When Sr3Sc2MoO9 (space group C2/m) is calculated with r2SCAN, the main component V_zz of the EFG tensor at Mo is 2.77 ×10²¹ V/m², the molybdenum electric field gradient (EFG) asymmetry parameter is 0.72, the unsigned quadrupole coupling constant (QCC) of Mo is 1.47 MHz and the highest pure quadrupole resonance frequency of molybdenum is 0.409 MHz.
We ran r²SCAN+rVV10 on K2AgGeBr6 (space group P2_1/c) and found that its main component V_zz of the EFG tensor at Ge is 0.49 ×10²¹ V/m², its germanium electric field gradient (EFG) asymmetry parameter is 0.65, its unsigned quadrupole coupling constant (QCC) of Ge is 2.32 MHz and its highest pure quadrupole resonance frequency of germanium is 0.373 MHz.
We ran r2SCAN on CeOs2B2 (space group Fddd) and found that its main component V_zz of the EFG tensor at B is -1.22 ×10²¹ V/m², its boron electric field gradient (EFG) asymmetry parameter is 0.79, its unsigned quadrupole coupling constant (QCC) of B is 1.20 MHz and its highest pure quadrupole resonance frequency of boron is 0.660 MHz.
When SrAu5Ga2 (space group Immm) is calculated with r2SCAN, the main component V_zz of the EFG tensor at Sr is 3.57 ×10²¹ V/m², the strontium electric field gradient (EFG) asymmetry parameter is 0.82, the unsigned quadrupole coupling constant (QCC) of Sr is 26.3 MHz, the highest pure quadrupole resonance frequency of strontium is 4.14 MHz, the main component V_zz of the EFG tensor at Ga is 8.50 ×10²¹ V/m² and the gallium electric field gradient (EFG) asymmetry parameter is 0.39.